Calculated properties

HISS + one-dimensional multiphonon theory with HSE06 coupling gives interstitial Ag in monoclinic HfO2 in P21/c (net spin 0 μB at charge +1 and 1 μB at charge 0) (remark: one charge is never the lowest (negative U); from an extrapolated curve; near or past the s-wave limit, so it only shows fast capture; such values missed their lab check badly, and real capture can be far faster) a direct multiphonon capture cross-section at 300 K (electron capture at charge +1) of 6.9e-13 cm².